Calculated properties

RPBE on rescaled rev-vdW-DF2 geometries predicts that the Al_Ir substitutional defect in the outermost plane of the stepped Ir(211) facet (remark: the same calculation in rev-vdW-DF2 missed its lab check on pure metals) has an Al-for-Ir substitution energy vs. solid aluminum and iridium of -2.03 eV and an E_seg (vs. equivalent site 4.6 Å deep, negative when this site is preferred) of -0.72 eV.
r²SCAN+rVV10 on rescaled rev-vdW-DF2 geometries gives Hf in place of one Co atom in the top plane of the ferromagnetic Co(0001) surface (remark: the same calculation in rev-vdW-DF2 missed its lab check on pure metals) an E_f(Hf_Co) vs. solid Hf and FM bulk Co of -0.26 eV and an E_seg (vs. equivalent site 4.0 Å deep, negative when this site is preferred) of -0.66 eV.
r²SCAN+rVV10 on rescaled rev-vdW-DF2 geometries gives Zn in place of one Mo atom 1.2 Å below the Si-terminated hexagonal MoSi2(10-11) surface (Zn relaxes off the site) (remark: the same calculation in rev-vdW-DF2 missed its lab check on pure metals) a Zn-for-Mo substitution energy vs. solid zinc and molybdenum of 1.87 eV and an E_seg (vs. equivalent site 4.6 Å deep, negative when this site is preferred) of -1.72 eV.
rev-vdW-DF2 gives As in place of one Ti atom in the top plane of the Si/Ti-terminated C54-TiSi2(131) surface (axes chosen so that a < b < c) (remark: this method missed its lab check on pure metals; metastable, as the impurity lies lower away from the site) a formation energy of substitutional As at the Ti site relative to AsH3(g) − 3/2 H2(g) and Ti(s) of 0.30 eV and an E_seg (vs. equivalent site 4.6 Å deep, negative when this site is preferred) of -2.79 eV.
rev-vdW-DF2 predicts that one Cu atom filling a single Ir vacancy 0.6 Å beneath the Si-terminated (011) facet of IrSi (b < a < c setting) (remark: this method missed its lab check on pure metals) has a Cu-for-Ir substitution energy vs. solid copper and iridium of 0.53 eV and an E_seg (vs. equivalent site 3.5 Å deep, negative when this site is preferred) of -0.13 eV.
BEEF-vdW on rescaled rev-vdW-DF2 geometries gives Ag_Si in RhSi(011) (MnP type, Si termination, depth 2.6 Å) (b < a < c setting) (remark: the same calculation in rev-vdW-DF2 missed its lab check on pure metals) an Ag-for-Si substitution energy vs. solid silver and silicon of 3.22 eV and an E_seg (vs. equivalent site 4.2 Å deep, negative when this site is preferred) of -0.20 eV.
r²SCAN+rVV10 on rescaled rev-vdW-DF2 geometries predicts that substitutional Sn at a top-layer Si site of Co/Si-terminated CoSi(100) (remark: the same calculation in rev-vdW-DF2 missed its lab check on pure metals; the slab may have a lower magnetic state; the clean slab may be magnetic) has a substitution energy E_sub (Sn from solid α-Sn, Si to solid Si) of 0.38 eV.
RPBE on r²SCAN geometries gives Sb on Ti's site in amorphous Ti42C17N41 (mean over sites) (remark: not checked against measurements; a learned potential made the glass) an E_sub (vs. bulk Sb and bulk Ti) of 5.70 eV.
RPBE on rescaled rev-vdW-DF2 geometries predicts that As_Ru in Ru(0001) (site depth 4.2 Å) (remark: the same calculation in rev-vdW-DF2 missed its lab check on pure metals) has a formation energy of substitutional As at the Ru site relative to AsH3(g) − 3/2 H2(g) and Ru(s) of 0.48 eV.
BEEF-vdW on rescaled rev-vdW-DF2 geometries predicts that one Cl-for-Si substitution 4.2 Å deep in TaSi2(10-12) with Si termination (remark: the same calculation in rev-vdW-DF2 missed its lab check on pure metals) has a Cl_Si defect formation energy with chemical potentials fixed by gas-phase HCl minus ½ H2 for Cl and the elemental solid for Si of 3.63 eV.
BEEF-vdW on rescaled rev-vdW-DF2 geometries gives B-substituted θ-CuAl2(001) (Al-terminated, one Al → B, site depth 2.3 Å) (structural relaxation displaces boron from the site) (remark: the same calculation in rev-vdW-DF2 missed its lab check on pure metals; metastable, as a structure with a displaced host atom lies lower) a formation energy of substitutional B at the Al site relative to BH3(g) − 3/2 H2(g) and Al(s) of 1.13 eV.
BEEF-vdW on rescaled rev-vdW-DF2 geometries gives the Si_Rh defect 4.3 Å beneath the Al/Rh-terminated (110) surface of RhAl (remark: the same calculation in rev-vdW-DF2 missed its lab check on pure metals) a Si-for-Rh substitution energy vs. solid silicon and rhodium of 3.47 eV.
RPBE on rescaled rev-vdW-DF2 geometries predicts that one Zn dopant at a first-layer Rh lattice site of the Rh(110) slab (remark: the same calculation in rev-vdW-DF2 missed its lab check on pure metals) has a Zn-for-Rh substitution energy vs. solid zinc and rhodium of -1.23 eV and an E_seg (vs. equivalent site 5.2 Å deep, negative when this site is preferred) of -0.72 eV.
RPBE on rescaled rev-vdW-DF2 geometries predicts that Hf in place of one Ti atom 4.5 Å below the Ti(0001) surface (remark: the same calculation in rev-vdW-DF2 missed its lab check on pure metals; magnetic, but relaxed without spin) has a Hf-for-Ti substitution energy vs. solid hafnium and titanium of 0.13 eV.
rev-vdW-DF2 gives N in place of one Mo atom 4.0 Å below the stepped Mo(321) surface (N relaxes off the site) (remark: this method missed its lab check on pure metals) a formation energy of substitutional N at the Mo site relative to NH3(g) − 3/2 H2(g) and Mo(s) of 2.21 eV.
BEEF-vdW on rescaled rev-vdW-DF2 geometries gives O in place of one Al atom 2.1 Å below the Al/Ni-terminated NiAl(110) surface (O relaxes off the site) (remark: the same calculation in rev-vdW-DF2 missed its lab check on pure metals; metastable, as the impurity lies over 1 eV lower away from the site) an incorporation energy of O in place of Al (vs. gaseous H2O less H2 for O, crystalline Al for the removed atom) of 3.49 eV and an E_seg (vs. equivalent site 4.2 Å deep, negative when this site is preferred) of -0.12 eV.